When a surface Ta atom (bonded to 10 Ta, and to Cl and Ta of the adsorbate; 0.1 Å above the adsorbate-free surface's top heavy atom; one of 2 alike) beside reacted TaCl5 (split into Cl3Ta (on Ta) and 2 × Cl (on Ta)) on clean (110) surface of tantalum (coverage 0.81 × 10¹⁴ cm⁻²) is calculated with r²SCAN+rVV10 (remark: other products may be lower), the shortest bond length Ta-Ta is 2.77 Å, the longest bond length Ta-Ta is 3.42 Å, the bond length Ta-Cl (to the adsorbate) is 2.59 Å and the bond length Ta-Ta (to the adsorbate) is 3.00 Å.